Computed values

Calculations on the (101) surface of TaCu (P4/nmm) (10.4 Å film) with r²SCAN yield a density of states within about 0.2 eV of the Fermi level of 0.770 states/eV per atom.
Calculations on YCo₂AlC (Cmcm) with GGA-PBEsol yield a density of states within about 0.4 eV of the Fermi level of 0.623 states/eV per atom.
Calculations on Ag₂Au₃In (C2) with BLYP (remark: doubtful: it includes the strain energy of another functional's geometry) yield an energy of mixing from Ag5In and Au5In in the R32 structure of -44.13 meV/atom.
Calculations on a Pb substitutional on Sn (Pb_Sn) (site 2 of 2) in CaPd₁₂Sn₃ (P4/mmm) (1 in every 6 substituted) with HSE12 yield a density of states within about 0.4 eV of the Fermi level of 0.221 states/eV per atom.
Calculations on Rh₂AgZn₃ (Cmmm) with HSE06 yield a density of states within about 0.4 eV of the Fermi level of 0.150 states/eV per atom.
With HSE06, we obtain for a neutral vacant O site (Va_O) in Sr₂OPo (P4/nmm) (32-site supercell) a calculated widest gap near the Fermi level of 1.945 eV, a calculated gap between filled and empty levels of 0.156 eV, a net spin moment of the cell of 0.000 μB and a largest spin moment on one atom of 0.000 μB.
With GGA-PBEsol, we obtain for a neutral vacant Ge site (Va_Ge) (next to 5 Ge, 2 Nb and 3 Ti) in Ti₃NbGe₅Si₃ (P2) (36-atom supercell, elemental reference states) a formation energy of 1.9 eV.
Calculations on a (101)-oriented BaTiPt surface (P4/nmm) (11.6 Å slab) with GGA-PBEsol yield a work function of 3.3 eV.
With r²SCAN, we obtain for a neutral vacant In site (Va_In) in InAl₃P₄ (P4̄m2) (64-atom supercell, elemental reference states) a formation energy of 4.5 eV.
With GGA-PBEsol, we obtain for Cs substituting for K in RbK2I3 (Immm) (1 in 10) (remark: doubtful: it relaxed to a cell whose proportions differ from the given one's by over 8%) a substitution energy of -0.1 eV.
With GGA-PBEsol, we obtain for a (112̄0)-oriented CsMoTeO₆ surface (P312) (8.0 Å slab) a density of states within about 0.2 eV of the Fermi level of 0.209 states/eV per atom.
With r2SCAN+SOC, we obtain for a neutral vacant Sn site (Va_Sn) in LuPdSn (P31m) (27-atom supercell, elemental reference states) (remark: doubtful: it includes the strain energy of another functional's geometry) a formation energy of 2.2 eV.
With vdW-DF-cx, we obtain for a (100)-oriented Ta₃Mo surface (Pmma) (6.9 Å slab) a work function of 4.4 eV.
With vdW-DF-cx, we obtain for a neutral vacant La site (Va_La) in LaIr₂Zn₂B (P4/mmm) (24-atom supercell, elemental reference states) (remark: doubtful: it includes the strain energy of another functional's geometry) a formation energy of 4.4 eV.
With r²SCAN, we obtain for a (100)-oriented Cu₂InFeSe₄ surface (I4̄2m) (14.1 Å slab) a mean distance to the nearest neighbour of 2.406 Å, a distance between the film's outermost nuclei of 13.93 Å and a shortest distance between two atoms of 2.290 Å.
Calculations on a K substitutional on La (K_La) (next to 2 As, 1 Sb and 3 Te) in La₆Sb₂AsTe₃ (P1̄) (1 in every 18 substituted) with SOGGA11 yield a density of states within about 0.4 eV of the Fermi level of 0.394 states/eV per atom.